Calculations on SnPbGe2Si8 (P1, no. 1) (+2.4% equibiaxial strain in (010), other strain components zero) with PET-OMat-S (machine-learned potential) yield a strain energy of 13.03 meV/atom and an average in-plane stress (tensile positive) of 3.547 GPa.
With DFT-LDA, we obtain for Cd3HgSTe3 (P3m1) (-1.5% uniaxial strain along [11-20], other dimensions held) a strain energy of 1.627 meV/atom and a tension-positive uniaxial stress of -1.026 GPa.
Calculations on Na3InP2 (Ibam, no. 72) (-3% biaxial strain parallel to (001)) with WC yield a strain energy of 4.935 meV/atom and an average in-plane stress (tensile positive) of -1.081 GPa.
With r2SCAN meta-GGA, we obtain for TlCdRhCl6 (P312) (-1% biaxial strain in the (10-10) plane) a strain energy of 0.539 meV/atom and an average in-plane stress (tensile positive) of -0.302 GPa.
Calculations on Bi4O7 (P-1) (-2% biaxial strain in the (001) plane) with GGA-PBEsol yield a strain energy of 6.146 meV/atom and an average in-plane stress (tensile positive) of -3.325 GPa.
With r2SCAN meta-GGA, we obtain for Na2ZnSiS2Se2 (Fmm2) (+2.4% biaxial strain in the (010) plane, other dimensions held) a strain energy of 8.572 meV/atom and an average in-plane stress (tensile positive) of 2.226 GPa.
With GGA-PBEsol, we obtain for CdZn3Se4 (R3m, no. 160) (-1.2% biaxial strain parallel to (11-20)) a strain energy of 2.315 meV/atom and an average in-plane stress (tensile positive) of -1.306 GPa.
With PET-OMat-S+D3(BJ) (machine-learned potential), we obtain for chalcostibite CuSbS2 (Pnma) (-1.2% biaxial strain in the (100) plane) a strain energy of 2.405 meV/atom and an average in-plane stress (tensile positive) of -1.617 GPa.
With GGA-PBEsol, we obtain for Sr2Ta2O7 (Cmcm, no. 63) (+1.12% shear, axes [100] and [001]) a strain energy of 0.540 meV/atom and a tangential stress of 1.114 GPa.
With r2SCAN meta-GGA, we obtain for InAl5As3Sb3 (P3m1, no. 156) (-1% biaxial strain parallel to (11-20)) a strain energy of 2.187 meV/atom and an average in-plane stress (tensile positive) of -1.307 GPa.
With r2SCAN meta-GGA, we obtain for tetragonal SrHfO3 (I4/mcm, no. 140) (+3% equibiaxial strain in (001), other strain components zero) a strain energy of 26.31 meV/atom and an average in-plane stress (tensile positive) of 9.632 GPa.
Calculations on MgS (P4_2/mnm, no. 136) (+1% biaxial strain parallel to (110)) with GGA-PBEsol yield a strain energy of 1.318 meV/atom and an average in-plane stress (tensile positive) of 0.901 GPa.